Q: What does HSE06 (partly with r²SCAN force constants) + T-matrix and Boltzmann transport give for Ta on Al's site in alpha-Al2O3 (space group R-3c) (neutral, 2 unpaired electrons, averaged over directions) (remark: the same calculation in r2SCAN missed its lab check; leaves out scattering by the defect's spin or reorientation; may not be converged in the phonon mesh; the force constants are rough)?
A: The concentration of defects at which the phonon thermal conductivity at room temperature falls by 10% is 1.2e+19 cm⁻³ and the concentration of defects at which the phonon thermal conductivity at room temperature falls by 50% is 2.2e+20 cm⁻³.

Task: estimate the HSE06 (partly with r²SCAN force constants) + T-matrix and Boltzmann transport result for interstitial Ni in 3C-SiC (space group F-43m) (charge +1, 1 unpaired electron, no free-carrier scattering) (remark: the same calculation in r2SCAN missed its lab check on dopants that give free carriers; the defect's scattering is probably a little low; leaves out scattering by the defect's spin or reorientation; may not be converged in the phonon mesh).
Answer: concentration of defects at which the phonon thermal conductivity at room temperature falls by 10% 2.1e+18 cm⁻³ and concentration of defects at which the phonon thermal conductivity at room temperature falls by 50% 5.3e+19 cm⁻³

Task: estimate the HSE06 (partly with r²SCAN force constants) + T-matrix and Boltzmann transport result for an arsenic-on-zinc substitution in ZnInGaO4 (space group R3m) (ordered approximant, +1 charged defect, excl. free-carrier scattering, directional avg.) (remark: the same calculation in r2SCAN missed its lab check on dopants that give free carriers; the defect's scattering is probably a little low; the real, disordered material conducts heat much less well).
Answer: concentration of defects at which the phonon thermal conductivity at room temperature falls by 50% 3.1e+20 cm⁻³